At the r2SCAN level, H_{O} in geikielite (MgTiO3) (1 out of 24) shows a net spin moment of the cell of 1 μB and a largest spin moment on one atom of 0.451 μB.

At the PBEsol+SOC level, Ir_{Ru} in ruthenium thallium fluoride RuTlF6 (R-3) (1 out of 4) (remark: doubtful: the moment doesn't fit the electron count, so bands are partly filled on this k-mesh) shows a net spin moment of the cell of 10.04 μB, a largest spin moment on one atom of 2.035 μB and a largest orbital moment on one atom, in size of 0.261 μB.

At the r2SCAN+D3(BJ) level, As_{O} (4-fold site) in perovskite YVO3 (Pnma) (1 out of 24) shows a net spin moment of the cell of 15 μB and a largest spin moment on one atom of 1.602 μB.

At the PBEsol+U level, As substituting for S (4-fold site) in MgMnBi2S4Br2 (C2/m) (1 in 12) (remark: not the ground state) shows a net spin moment of the cell of 14 μB and a largest spin moment on one atom of 4.578 μB.

At the PBEsol level, Li_{Zn} (site 3 of 3) in MgZn3S3Te (Pm) (with 16.7% lithium) (remark: doubtful) shows a net spin moment of the cell of 0.250 μB and a largest spin moment on one atom of 0.060 μB.

At the r2SCAN+D3(BJ)-ATM level, Y_{Ba} in BaZrAs2O8 (C2/m) (1 out of 4) (remark: doubtful: the moment doesn't fit the electron count, so bands are partly filled on this k-mesh) shows a net spin moment of the cell of 0.613 μB and a largest spin moment on one atom of 0.059 μB.

According to PBEsol, neutral F_{i} in RbClF (I4/mmm) (30-atom simulation cell) has a net spin moment of the cell of 1 μB and a largest spin moment on one atom of 0.357 μB.

According to r2SCAN+D3(BJ), a neutral As-on-Ga antisite (site 4 of 4) in InGa4NAs4 (Cm) (30-atom cell) (remark: doubtful: the k-mesh, or the interpolation on it, may be too coarse) has a net spin moment of the cell of 0.151 μB and a largest spin moment on one atom of 0.016 μB.